crystal & symmetry & method & remark & result \\
\hline
ordered MgTe0.8Se0.2 & P3m1, #156 & r²SCAN & signs depend on the cell's orientation & second-harmonic generation coefficient d33 -7.11 pm/V; second-harmonic generation coefficient d31 4.00 pm/V; second-harmonic generation coefficient d22 -0.32 pm/V \\
ordered BeSnAs1.5P0.5 & C2, #5 & r²SCAN & signs depend on the cell's orientation & second-harmonic generation coefficient d23 -38.2 pm/V; second-harmonic generation coefficient d16 30.1 pm/V; second-harmonic generation coefficient d14 -23.1 pm/V; second-harmonic generation coefficient d22 -4.42 pm/V \\
PtSnS & Pca21 & r²SCAN & signs depend on the cell's orientation & second-harmonic generation coefficient d33 108 pm/V; second-harmonic generation coefficient d32 -28.0 pm/V; second-harmonic generation coefficient d31 -21.1 pm/V \\
AgScV2O7 & C2 & r²SCAN & signs depend on the cell's orientation & second-harmonic generation coefficient d14 4.90 pm/V; second-harmonic generation coefficient d22 -4.62 pm/V; second-harmonic generation coefficient d23 1.43 pm/V; second-harmonic generation coefficient d16 -0.82 pm/V \\
Be2GeSiP4 & I-4 & r²SCAN & signs depend on the cell's orientation & second-harmonic generation coefficient d14 26.6 pm/V; second-harmonic generation coefficient d31 -1.04 pm/V \\
Hf1 O7 Si2 Sr1 & C2, #5 & r²SCAN & signs depend on the cell's orientation & second-harmonic generation coefficient d22 -1.23 pm/V; second-harmonic generation coefficient d14 -0.98 pm/V; second-harmonic generation coefficient d23 0.52 pm/V; second-harmonic generation coefficient d16 0.18 pm/V \\
Ga2 O4 Sr1 & P21, #4 & r²SCAN & signs depend on the cell's orientation & second-harmonic generation coefficient d23 0.64 pm/V; second-harmonic generation coefficient d22 -0.45 pm/V; second-harmonic generation coefficient d14 -0.21 pm/V; second-harmonic generation coefficient d16 0.09 pm/V \\
Ga1 Ir1 S1 & Pmn21, #31 & r²SCAN & signs depend on the cell's orientation & second-harmonic generation coefficient d33 -310 pm/V; second-harmonic generation coefficient d32 50.8 pm/V; second-harmonic generation coefficient d31 -48.6 pm/V \\
La1 N3 Ta1 & Cm, #8 & r²SCAN & signs depend on the cell's orientation & second-harmonic generation coefficient d11 -34.3 pm/V; second-harmonic generation coefficient d31 -24.6 pm/V; second-harmonic generation coefficient d12 -23.9 pm/V; second-harmonic generation coefficient d13 -23.7 pm/V; second-harmonic generation coefficient d32 -7.33 pm/V; second-harmonic generation coefficient d33 -7.06 pm/V \\
BGO (Bi4Ge3O12) & - & r²SCAN & signs depend on the cell's orientation & second-harmonic generation coefficient d14 1.87 pm/V \\
Ag2 Al1 B1 Se4 & I-4, #82 & r²SCAN & signs depend on the cell's orientation & second-harmonic generation coefficient d14 15.3 pm/V; second-harmonic generation coefficient d31 -6.68 pm/V \\
Al1 Bi3 S6 & Cmc21, #36 & r²SCAN & signs depend on the cell's orientation & second-harmonic generation coefficient d33 -33.9 pm/V; second-harmonic generation coefficient d32 27.2 pm/V; second-harmonic generation coefficient d31 23.9 pm/V \\
Ba2 Ge2 O8 Ti1 & P4bm, #100 & r²SCAN & signs depend on the cell's orientation & second-harmonic generation coefficient d31 -3.28 pm/V; second-harmonic generation coefficient d33 1.39 pm/V \\
KMgBO3 & P213 & r²SCAN & signs depend on the cell's orientation & second-harmonic generation coefficient d14 0.12 pm/V \\
Cu2 Mg1 S3 Se1 Si1 & Cm, #8 & r²SCAN & signs depend on the cell's orientation & second-harmonic generation coefficient d33 3.80 pm/V; second-harmonic generation coefficient d31 2.23 pm/V; second-harmonic generation coefficient d32 -1.89 pm/V; second-harmonic generation coefficient d13 1.20 pm/V; second-harmonic generation coefficient d12 0.60 pm/V; second-harmonic generation coefficient d11 0.40 pm/V \\
Mg3CdTe4 & P-43m & r²SCAN & signs depend on the cell's orientation & second-harmonic generation coefficient d14 18.1 pm/V \\